amorphous SiO₂ surface with an OH density of 4.1 nm⁻², reaction Ru(tmm)(CO)3 → Ru(tmm)(CO)2* + CO (Ru(tmm)(CO)3 = tricarbonyl(trimethylenemethane)ruthenium) at a full inhibitor layer of butanoic acid (bound by nPrCOOH + OH* → C4H7O2* + H2O; 3.4 per nm²), 1.45 nm² periodic slab model / ωB97M-V//r2SCAN+rVV10 (remark: not checked against measurements; one patch of a glass that a learned potential made; the slab has a lower form) / ΔE, separated reactants → adsorbed products: 0.75 eV
formation of adsorbed atomic Al and adsorbed N(CH₃)₃ from Al(N(CH₃)₃)* on Rh(111) / r2SCAN+rVV10//rev-vdW-DF2 (remark: this method puts whole depositions too far uphill; the slab's lower magnetic state isn't used) / surface reaction energy ΔE, each adsorbate in its own cell: 0.28 eV
CH₃NHCH(ads) → CH₃NHC(ads) + H(ads) on the W(110) surface / rev-vdW-DF2 (remark: not checked against measurements) / surface reaction energy ΔE, each adsorbate in its own cell: -0.61 eV
Si₂N₂O in non-crystalline form, reaction Si-O + NH3 → Si-NH2 + H-O of one molecule with one Si-O bond, one bond chosen as representative, 1.61 Å long, coordination 1 O + 3 N at the attacked Si and 2 Si at the leaving O, angle at that O 163° / r2SCAN+rVV10 (remark: this method missed its lab check on reaction energies; a learned potential made the glass; other bonds change too) / ΔrE relative to the infinitely separated molecule and glass, negative if exoergic: 1.03 eV
CH₃CH₂C(O)CHCHCCH(ads) → CH₃CHC(O)CHCHCCH(ads) + H(ads) on the Mo(110) surface / optB88-vdW//rev-vdW-DF2 (remark: not checked against measurements) / surface reaction energy ΔE, each adsorbate in its own cell: -0.29 eV
dissociation of adsorbed CNH into adsorbed CN and H on Mo/Si-terminated tetragonal MoSi₂(110) / r2SCAN+rVV10//rev-vdW-DF2 (remark: not checked against measurements) / surface reaction energy ΔE, each adsorbate in its own cell: 0.38 eV
the reaction SiH2I2* → SiH2I* + I* on Si-terminated ZrSi2(021) (axes c < a < b) / r2SCAN+rVV10//rev-vdW-DF2 (remark: not checked against measurements) / surface reaction energy ΔE, each adsorbate in its own cell: -2.01 eV
amorphous Al2O3 with 7.2 OH per nm², reaction PhCOOH → C7H5O2* + H* (by O-H scission; PhCOOH = benzoic acid), 1.11 nm² cell / optB88-vdW//r2SCAN+rVV10 (remark: not checked against measurements; one patch of a glass that a learned potential made; other bonds change too; the slab has a lower form) / energy of the adsorbed products relative to the separated reactants, with surface annealing: -1.78 eV
the reaction SiH3CH3* → SiH2CH3* + H* on Ni/Si-terminated NiSi(111) / optB88-vdW//rev-vdW-DF2 (remark: not checked against measurements) / surface reaction energy ΔE, each adsorbate in its own cell: -1.19 eV
formation of CHC* and CO* from CCHCO* on iridium (111) precovered with CH₃C at an areal density of 4.8 × 10¹⁴ cm⁻², periodic surface cell of 1.03 square nanometres / RPBE//rev-vdW-DF2 (remark: not checked against measurements) / surface reaction energy ΔE, each adsorbate in its own cell: -0.15 eV
clean (10-10)-oriented GaN surface, reaction Zn (adatom) + Ga (top layer) → Zn (top layer) + Ga (adatom) (an adatom's exchange into the top layer), 1.32 nm² simulation cell / r2SCAN+rVV10 (remark: not checked against measurements) / reaction energy: -0.11 eV
CHNH₂(ads) → CHNH(ads) + H(ads) on the Cu(111) surface / optB88-vdW//rev-vdW-DF2 (remark: not checked against measurements) / surface reaction energy ΔE, each adsorbate in its own cell: 0.12 eV
H-covered Si₀.₅Ge₀.₅(100) surface (2×1, 1 H on each dimer atom), etch step (*Ge)(*GeH)(*Si)SiH + H(g) → (*Ge)(*GeH)SiH2 + *Si• (H• breaking the Si-Si back bond), at a site with one Si that starts bonded to H at 1.49, Si at 2.36, Ge at 2.40 and Ge at 2.45 Å, whose 2.36 Å bond breaks, 1.22 nm² cell / HSE06-D3(BJ)//r2SCAN+rVV10 with a ωB97M-V cluster correction (remark: not checked against measurements; one random arrangement of the alloy) / relative energy of the product (separated reactants = 0): -1.02 eV
reaction Ni(EtCp)* → Ni* + (EtCp)* on Ni(111) / rev-vdW-DF2 (remark: this method puts whole depositions too far uphill) / surface reaction energy ΔE, each adsorbate in its own cell: 0.25 eV
dissociation of adsorbed CO₂ into adsorbed CO and O on the Co/Si-terminated CoSi₂(110) surface / rev-vdW-DF2 (remark: not checked against measurements) / surface reaction energy ΔE, each adsorbate in its own cell: -1.58 eV
Si₃N₄ in non-crystalline form, reaction Si-N + HF → Si-F + H-N of one molecule with one Si-N bond, attack on Si bonded to 4 N, cleaving one typical 1.74 Å bond to N that links 3 Si, at 109° and 130° to that bond / PBE0-D3(BJ) on r2SCAN+rVV10 geometries (remark: the same calculation in r2SCAN+rVV10 missed its lab check on reaction energies; a learned potential made the glass; the molecule splits at another bond first; the attacked bond doesn't fully break) / ΔrE relative to the infinitely separated molecule and glass, negative if exoergic: 0.29 eV
bare (100) face of TiC, reaction MoO2Cl2 → MoOCl2* + O*, 1.21 nm² periodic slab model / r2SCAN+rVV10 (remark: not checked against measurements; a structure isn't fully relaxed) / ΔE, separated reactants → adsorbed products: -2.30 eV
organosilicate glass (SiCOH) with CH3/Si = 2/3 (Si₂₇C₁₈O₄₅H₅₄ model), reaction Si-CH3 + NH3 → Si-NH2 + CH4 of one molecule with one Si-CH3 bond, representative scissile bond of 1.84 Å, attacked Si center bearing 3 O and 1 C, departing C bearing 3 H and 1 Si, angled 109°, 111° and 113° from that bond / r2SCAN on r2SCAN+rVV10 geometries (remark: the same calculation in r2SCAN+rVV10 missed its lab check on reaction energies; the glass is a bond-switching model) / ΔEr (free gas + empty glass → reacted glass + free gaseous byproduct, < 0 if favorable): -0.74 eV
reaction Al(N(CH3)2)(Cp)* → Al(N(CH3)2)* + (Cp)* on Al-terminated γ-TiAl(110) / RPBE//rev-vdW-DF2 (remark: this method puts whole depositions too far uphill) / surface reaction energy ΔE, each adsorbate in its own cell: 0.57 eV
clean Ru(0001), reaction Ru(dmbd)(CO)3 → Ru(dmbd)(CO)3* (between the inhibitors; Ru(dmbd)(CO)3 = tricarbonyl(2,3-dimethylbutadiene)ruthenium) at a full inhibitor layer of ethanol (bound by EtOH → C2H5O* + ½ H2; 5.7 per nm²), less one molecule per cell,, 1.57 nm² periodic slab model / optB88-vdW//r2SCAN+rVV10 (remark: not checked against measurements; other bonds change too; the inhibitors move aside, over an unknown barrier) / ΔE, separated reactants → adsorbed products: -1.59 eV
the reaction Mo(Cp)* → Mo* + (Cp)* on Si-terminated Mo3Si(110) / r2SCAN+rVV10//rev-vdW-DF2 (remark: this method puts whole depositions too far uphill) / surface reaction energy ΔE, each adsorbate in its own cell: 2.29 eV
bare TiN(100), reaction [C6H4N3]* + MoO2Cl2 → Cl* + [C6H4N3]MoO2Cl* at a full inhibitor layer of benzotriazole (bound by benzotriazole → C6H4N3* + ½ H2; 5.0 per nm²), less one molecule per cell,, 1.78 nm² cell / optB88-vdW//r2SCAN+rVV10 (remark: not checked against measurements) / ΔE, separated reactants → adsorbed products: -0.06 eV
reaction COH* → OH* + C* on N-terminated ε-TaN(10-11) / RPBE//rev-vdW-DF2 (remark: not checked against measurements) / surface reaction energy ΔE, each adsorbate in its own cell: -1.12 eV
otherwise H-terminated Si(001)-(2×1) with nonrebonded SB steps, reaction SiCl2(g) → SiCl2* (addition to dangling bonds; the Si atom bridges the two sites) at two neighbouring atoms of a step's edge (bare Si and bare Si), 4.73 nm² simulation cell / RPBE//r2SCAN+rVV10 (remark: not checked against measurements) / product energy referenced to the separated reactants: -1.49 eV
x = 1.75 composition of a-SiOₓ modeled by Si₄₀O₇₀, reaction Si-O + NH3 → Si-NH2 + H-O of one molecule with one Si-O bond, average of 3 typical bonds / PBE0-D3(BJ) on r2SCAN+rVV10 geometries (remark: the same calculation in r2SCAN+rVV10 missed its lab check on reaction energies; the glass is a bond-switching model; at some sites the attacked bond doesn't fully break) / ΔrE relative to the infinitely separated molecule and glass, negative if exoergic: 1.10 eV
non-crystalline SiBCN with 8 atom % H (represented by Si₂₈B₂₄N₅₄C₈H₁₀), reaction B-C + H2 → B-H + H-C of one molecule with one B-C bond, at one 1.61 Å bond taken as typical, where the attacked boron bonds to 2 N and 1 C and the departing carbon to 1 B and 3 Si, making angles of 102°, 110° and 132° with the bond / rev-vdW-DF2 on r2SCAN+rVV10 geometries (remark: the same calculation in r2SCAN+rVV10 missed its lab check on reaction energies; the glass is a bond-switching model; this glass's gap and easiest reactions may be those of defects) / ΔrE relative to the infinitely separated molecule and glass, negative if exoergic: 0.30 eV
elementary step SiHF₃* → SiHF₂* + F* on the Si-terminated (011) surface of IrSi (axes b < a < c) / optB88-vdW//rev-vdW-DF2 (remark: not checked against measurements) / surface reaction energy ΔE, each adsorbate in its own cell: -1.29 eV
pristine C54-TiSi₂(001), reaction Ru(chd)(CO)3 → Ru(chd)(CO)2* + CO* (with further changes of bonds; Ru(chd)(CO)3 = tricarbonyl(1,3-cyclohexadiene)ruthenium), 1.57 nm² periodic slab model / r2SCAN+rVV10 (remark: not checked against measurements; other bonds change too; the slab has a lower form) / ΔE, separated reactants → adsorbed products: -3.47 eV
elementary step CH₃CHC* → CH₂CHC* + H* on the Si-terminated (011) surface of PtSi (axes b < a < c) / r2SCAN+rVV10//rev-vdW-DF2 (remark: not checked against measurements; the surface itself rearranges) / surface reaction energy ΔE, each adsorbate in its own cell: -0.59 eV
H elimination from adsorbed cyclo[CH(SiH₂)CHCHCHCH] to adsorbed cyclo[CH(SiH)CHCHCHCH] plus adsorbed H on the Si-terminated NbSi₂(10-12) surface / optB88-vdW//rev-vdW-DF2 (remark: not checked against measurements) / surface reaction energy ΔE, each adsorbate in its own cell: 0.08 eV
hydroxylated monoclinic HfO₂(-111) with 2.3 terminal OH, 2.3 bridging OH and 2.3 H₂O per nm², etch step HBr(g) → Br (on 1 Hf) + H (on 1 O) (HBr splitting its H-Br bond, starting over Hf and O), in-plane supercell area: 1.31 nm2 / RPBE//r2SCAN+rVV10 (remark: not checked against measurements) / energy of reaction, separated reactants to product: -0.75 eV / energy change for the same dissociation on going from isolated reactants to the most stable product identified (whose bonding need not match the equation): -0.75 eV
HfAl₂O₅ in non-crystalline form, reaction Al-O + H2O → Al-OH + H-O of one molecule with one Al-O bond, attack at the Al of one AlO6 unit, on a typical 1.96 Å bond whose leaving O is shared by 4 Al at 92°, 102° and 166° to it / r2SCAN on r2SCAN+rVV10 geometries (remark: the same calculation in r2SCAN+rVV10 missed its lab check on reaction energies; a learned potential made the glass; other bonds change too; the search is unsure in glasses with a metal; the molecule falls apart with no barrier) / ΔrE relative to the infinitely separated molecule and glass, negative if exoergic: 0.65 eV